Computed values

Q: What does DFT (r2SCAN) give for BiK2Sn (Pbcm) (wavelength: 633, thickness: 10)?
A: The color coordinate a* is -2, the b* color value (+ yellow, − blue) is -2, the CIELAB chroma C*ab is 3, the planar-surface αs is 60 %, the visible light transmission (VLT) at 10 nm film thickness is 33 % and the width of the hyperbolic energy window is 0.89 eV.

Task: estimate the DFT (r2SCAN) result for CuIn3Sb2Te2 (P-4m2).
Answer: theoretical minimum direct band gap 0.07 eV

Task: estimate the DFT (r2SCAN) result for double perovskite lanthanum magnesium titanate(10-1).
Answer: surface energy per unit area 1.32 J/m²

Task: estimate the DFT (r2SCAN) result for CoMgNi(101) (Imma).
Answer: electron work function 3.38 eV

Q: What does DFT (r2SCAN) give for Mo3Si4Tm2 (P21/c)?
A: The compression modulus is 171 GPa.

Task: estimate the r²SCAN's bands fitted to HSE06's (with spin-orbit coupling) result for AgK2TaTe4 (Fddd).
Answer: band gap used in the calculation (HSE06 with spin-orbit coupling) 1.96 eV

Task: estimate the r²SCAN+U result for O12V2Y5 (P-1).
Answer: shear modulus 78 GPa and modulus of elasticity 200 GPa

Q: What does DFT (r2SCAN) give for B3C4Lu4 (C2/m)?
A: The ΔHf is -0.65 eV/atom.

Q: What does r²SCAN's bands fitted to HSE06's (with spin-orbit coupling) give for chalcopyrite As2BeSn?
A: The band gap used in the calculation (HSE06 with spin-orbit coupling) is 1.22 eV.

Q: What does hybrid DFT (HSE06) give for Ga3In2O12Y3 garnet?
A: The ΔHf is -2.58 eV/atom.

Q: What does DFT (r2SCAN) give for Al2Pt5Sc (I4/mmm)?
A: The cell volume per atom is 15.1 A^3/atom.

Task: estimate the r²SCAN+rVV10 result for Cu2InS3 (Cc) (temperature: 300) (remark: without scattering by electrons; metallic, and in good metals electrons carry most of the heat; the lattice part leaves out scattering by electrons, so may be too high).
Answer: LTC in the direction of easiest heat flow at 300 K from the phonon Boltzmann equation at the r2SCAN level 13.35 W/(m·K), isotopically pure average lattice thermal conductivity at 300 K (r2SCAN, BTE) 12.75 W/(m·K), lattice thermal conductivity along the a axis at 300 K from the Boltzmann transport equation with r2SCAN 13.17 W/(m·K), BTE-calculated b-direction phonon thermal conductivity κph at 300 K in r2SCAN 11.99 W/(m·K) and c-axis phonon thermal conductivity κph at T = 300 K (Boltzmann transport equation, r²SCAN meta-GGA) 12.98 W/(m·K)

Q: What does r²SCANh, of the electrons alone, at long wavelengths give for Bi4O11Ta2 (P-1)?
A: The linear birefringence is 0.078 and the refractive index is 2.308.

Q: What does DFT (r2SCAN) give for CuSCN (P63mc)?
A: The λ (r2SCAN, 0.05 holes/atom) is 0.097, the logarithmic average frequency of the Eliashberg function α²F(ω) from r2SCAN with 0.05 doped holes per atom is 14.1 meV, the r2SCAN superconducting transition temperature from anisotropic theory with 0.05 holes per atom is 0.0 K and the r2SCAN superconducting transition temperature at a doping of 0.05 holes per atom is 0.0 K.

Task: estimate the DFT (r2SCAN) result for CdGeNa2O4 (I-4).
Answer: ΔHf -1.76 eV/atom

Q: What does G0W0@r²SCAN give for AgBa (Pnma)?
A: The G0W0 electron lifetime at 2 eV is 2.29 fs, the λ_IMFP of electrons at an energy of 2 eV (G0W0) is 1.0 nm, the λ_IMFP of electrons at an energy of 5 eV (G0W0) is 0.3 nm, the G0W0 hole lifetime at 2 eV is 3.0 fs and the inelastic mean free path (IMFP) of 2 eV holes from G₀W₀ is 1.0 nm.